Simulation summary

PBEsol run on Hf₂SnSiO₈ (I4̄m2), +3% biaxial strain parallel to (100) (remark: without LO-TO splitting) finished: highest Γ-point phonon frequency = 884 cm^-1